PBEsol+DMFT predicts that defect chalcopyrite MnGa<sub>2</sub>Se<sub>4</sub> (-3.6% (001) biaxial strain, out-of-plane dimension fixed) has a maximum long-time d-shell magnetic moment in the paramagnetic phase of 4.778 μB and a largest instantaneous d-shell magnetic moment of 4.802 μB.